Computed values

P63/mmc Hf3Al3C5(0001) on Fm-3m Cu(111), fit 2 / r²SCAN+rVV10 / work of separation: 3.23 J/m² / shortest distance across: 2.38 Å / contact potential: -1.63 eV
Zr3O(0001)/Hf(0001) interface / r²SCAN+rVV10 / work of separation: 4.40 J/m² / shortest distance across: 3.13 Å / contact potential: -0.194 eV
I41/amd Mg2NF(001) on P63/mmc MoTe2(0001) / r²SCAN+rVV10 / work of separation: 0.455 J/m² / shortest distance across: 3.04 Å / interface dipole: -0.113 eV
TiSi2(111) [Fddd]/SrSn(010) interface / r²SCAN+rVV10 / work of separation: 1.26 J/m² / shortest distance across: 2.83 Å / contact potential: 2.48 eV
Pmn21 WTe2(001) on Cmcm InBr(110) / r²SCAN+rVV10 (remark: this method failed a lab check: work of separation) / work of separation: 0.284 J/m²
V(110)/baddeleyite-type HfO2(111) / r²SCAN+rVV10 (remark: this method failed a lab check: a work of adhesion's change between two substrates) / work of separation: 2.39 J/m² / work of adhesion (at most twice the metal's surface energy): 2.39 J/m² / contact angle: 101 degrees
bcc W(100)/Cs2ZrCl6(100) interface / r²SCAN+rVV10 (remark: this method failed a lab check: work of separation) / work of separation: 0.375 J/m²
BaO(100)/AlInN2(100) [wurtzite (11-20)] interface / r²SCAN+rVV10 / work of separation: 2.04 J/m² / shortest distance across: 1.87 Å / interface dipole: -4.39 eV
Ba3P4(010)/GaAs(110) interface / r²SCAN+rVV10 / work of separation: 0.879 J/m² / shortest distance across: 2.41 Å / interface dipole: -1.44 eV
P63mc PbI2(0001) [4H polytype] on P212121 BeO2H2(101) / r²SCAN+rVV10 / work of separation: 0.244 J/m² / shortest distance across: 2.83 Å / interface dipole: 0.955 eV
V3Sn(100)/SrPd2(100) interface / r²SCAN+rVV10 / work of separation: 2.89 J/m² / shortest distance across: 2.42 Å / contact potential: -0.136 eV
Fm-3m KCl(100) on F-43m ZnTe(100) / r²SCAN+rVV10 / work of separation: 0.344 J/m² / shortest distance across: 2.50 Å / interface dipole: -1.39 eV
Y3Ge5(011)/Pd(100) interface / r²SCAN+rVV10 / work of separation: 3.69 J/m² / shortest distance across: 2.43 Å / contact potential: -0.944 eV
MgAg(110)/NbRh3(110) interface / r²SCAN+rVV10 / work of separation: 3.24 J/m² / shortest distance across: 2.59 Å / contact potential: -0.243 eV
P63/mmc V2AlC(0001) on I41/amd TiO2(101) / r²SCAN+rVV10 (remark: this method failed a lab check: work of separation) / work of separation: 2.54 J/m²
Bi(0001)/LaScO3(100) / r²SCAN+rVV10 (remark: this method failed a lab check: a work of adhesion's change between two substrates) / work of separation: 0.420 J/m² / work of adhesion (at most twice the metal's surface energy): 0.415 J/m² / contact angle: 70.4 degrees
Lu2Sn2O7(110)/tetragonal HfO2(100) interface / r²SCAN+rVV10 / work of separation: 1.98 J/m² / shortest distance across: 2.04 Å / interface dipole: 0.0681 eV
Co2Si(101)/Li2Se(111) interface / r²SCAN+rVV10 (remark: this method failed a lab check: work of separation) / work of separation: 0.908 J/m²
CoPt(100)/SnSe2(0001) interface / r²SCAN+rVV10 (remark: this method failed a lab check: work of separation) / work of separation: 1.50 J/m²
Fm-3m Ca(100) on I-42d MgGeP2(110) / r²SCAN+rVV10 (remark: this method failed a lab check: work of separation) / work of separation: 1.70 J/m²
Cu2ZnGeS4(001)/BaSnF6(10-10) interface / r²SCAN+rVV10 / work of separation: 0.292 J/m² / shortest distance across: 2.30 Å / interface dipole: 0.296 eV
W2C(111)/Ca2ZnN2(001) interface / r²SCAN+rVV10 (remark: this method failed a lab check: work of separation) / work of separation: 2.68 J/m²
TbHg(100)/ZnGa2S4(100) interface / r²SCAN+rVV10 (remark: this method failed a lab check: work of separation) / work of separation: 2.76 J/m²
RbLuS2(10-11)/Si(100) interface / r²SCAN+rVV10 / work of separation: 1.04 J/m² / shortest distance across: 2.19 Å / interface dipole: -2.45 eV